Calculated properties

We ran r2SCAN on the 12 non-hydroxyl O atoms (those within 4 Å of the defect) at interstitial H (charge +1; as a hydroxyl; nearest metals Zn at 2.5 Å, Zn at 2.6 Å, Zn at 2.6 Å, In at 2.7 Å and In at 3.2 Å) in amorphous InGaZnO4 of low density (5.24 g/cm³) (remark: not checked against measurements; a learned potential made the glass; includes a lasting rearrangement of the glass; without the cell's charged background, about 0.2 eV higher per unit of positive charge) and found that its mean initial-state ΔE_B(O 1s) relative to the same atoms with no defect is 0.06 eV.